Crystal; Symmetry; Theory; L* value; Redness (a*); CIELAB yellow-blue coordinate b*; C*ab
Ti5Ir3; P4/mmm, tetragonal; r²SCAN; 80; -2; 4; 4
Zr6NiZn2; P-62m; r²SCAN; 81; -1; 0.00; 1
BaRhCu; P-6m2, hexagonal; r²SCAN; 73; 1; 0.00; 1
La4GeP2S; P2/m, monoclinic; r²SCAN+rVV10; 61; 3; -2; 4
Pd5Ga2; Pnma, orthorhombic; r²SCAN; 82; 0.00; 3; 3
Ca2AgAu3Al4; P-4m2; r²SCAN; 84; 3; 1; 3
YbCu2; P63/mmc, hexagonal; r²SCAN; 81; 2; 5; 5
Zr6RhPd; R-3, rhombohedral; r²SCAN; 85; -3; 5; 6